Ni5Zn4Ga (space group P4/mmm) was studied in r2SCAN (remark: metallic, and in good metals electrons carry most of the heat), where its bulk-to-shear modulus ratio equals 2.78, its longitudinal sound velocity equals 5.33 km/s, its transverse acoustic velocity equals 2.63 km/s, its average sound velocity equals 2.95 km/s, its Debye temperature equals 388 K and its glass limit of κ_lat equals 1.1 W/mK.

Within r2SCAN, AgPtRhO4 (space group Imma) is found to have a bulk-to-shear modulus ratio of 4.29, a longitudinal sound velocity of 4.96 km/s, a transverse acoustic velocity of 2.09 km/s, an average sound velocity of 2.37 km/s, a Debye temperature of 303 K and a glass limit of κ_lat of 0.94 W/mK.

Within r2SCAN+rVV10, Bi2Se2S (space group R-3m) is found to have a bulk-to-shear modulus ratio of 1.64, a longitudinal sound velocity of 2.94 km/s, a transverse acoustic velocity of 1.70 km/s, an average sound velocity of 1.89 km/s, a Debye temperature of 185 K and a glass limit of κ_lat of 0.38 W/mK.

Within r2SCAN, Pd6Cu3Ag2 (space group R-3m) (remark: metallic, and in good metals electrons carry most of the heat) is found to have a bulk-to-shear modulus ratio of 2.93, a longitudinal sound velocity of 4.64 km/s, a transverse acoustic velocity of 2.25 km/s, an average sound velocity of 2.52 km/s, a Debye temperature of 308 K and a glass limit of κ_lat of 0.86 W/mK.

Within r2SCAN, Na6ZnF8 (space group Fm-3m) is found to have a bulk-to-shear modulus ratio of 1.61, a longitudinal sound velocity of 5.36 km/s, a transverse acoustic velocity of 3.13 km/s, an average sound velocity of 3.47 km/s, a Debye temperature of 441 K and a glass limit of κ_lat of 1.2 W/mK.

Ca3ScAl8 (space group R3m) was studied in r2SCAN (remark: metallic, and in good metals electrons carry most of the heat), where its bulk-to-shear modulus ratio equals 1.33, its longitudinal sound velocity equals 7.25 km/s, its transverse acoustic velocity equals 4.44 km/s, its average sound velocity equals 4.90 km/s, its Debye temperature equals 535 K and its glass limit of κ_lat equals 1.2 W/mK.

Y2Ni2Ag (space group Cmmm) was studied in r2SCAN (remark: metallic, and in good metals electrons carry most of the heat), where its bulk-to-shear modulus ratio equals 3.25, its longitudinal sound velocity equals 4.13 km/s, its transverse acoustic velocity equals 1.93 km/s, its average sound velocity equals 2.17 km/s, its Debye temperature equals 240 K and its glass limit of κ_lat equals 0.61 W/mK.

SrY3Ag4 (space group P4/mmm) was studied in r2SCAN (remark: metallic, and in good metals electrons carry most of the heat), where its bulk-to-shear modulus ratio equals 2.41, its longitudinal sound velocity equals 3.76 km/s, its transverse acoustic velocity equals 1.94 km/s, its average sound velocity equals 2.17 km/s, its Debye temperature equals 221 K and its glass limit of κ_lat equals 0.50 W/mK.

Within r2SCAN, YZr5N4 (space group C2/m) (remark: metallic, and in good metals electrons carry most of the heat) is found to have a bulk-to-shear modulus ratio of 1.70, a longitudinal sound velocity of 6.94 km/s, a transverse acoustic velocity of 3.99 km/s, an average sound velocity of 4.43 km/s, a Debye temperature of 533 K and a glass limit of κ_lat of 1.4 W/mK.

Within r2SCAN, monoclinic Co4Al13 (space group C2/m) (remark: metallic, and in good metals electrons carry most of the heat) is found to have a bulk-to-shear modulus ratio of 1.79, a longitudinal sound velocity of 7.50 km/s, a transverse acoustic velocity of 4.24 km/s, an average sound velocity of 4.72 km/s, a Debye temperature of 583 K and a glass limit of κ_lat of 1.5 W/mK.

ScCoAl3 (space group Pnma) was studied in r2SCAN (remark: metallic, and in good metals electrons carry most of the heat), where its bulk-to-shear modulus ratio equals 1.85, its longitudinal sound velocity equals 6.94 km/s, its transverse acoustic velocity equals 3.89 km/s, its average sound velocity equals 4.33 km/s, its Debye temperature equals 510 K and its glass limit of κ_lat equals 1.3 W/mK.

Within r2SCAN+U, ilmenite-type MgMnO3 is found to have a bulk-to-shear modulus ratio of 1.76, a longitudinal sound velocity of 8.54 km/s, a transverse acoustic velocity of 4.86 km/s, an average sound velocity of 5.40 km/s, a Debye temperature of 755 K and a glass limit of κ_lat of 2.2 W/mK.